With r²SCAN+rVV10, we obtain for one H2S molecule on free-standing monolayer 1H-MoS2 with a vacancy of one Mo and all its six S neighbours (dissociated and chemisorbed) (remark: one such state, which may not be the lowest) a largest sheet-atom displacement of 0.25 Å, a total spin magnetic moment of 2 Bohr magnetons, a max. antiparallel local moment (PAW sphere, absolute value) of 0.37 Bohr magnetons and a max. local moment magnitude (PAW sphere) of 0.62 Bohr magnetons.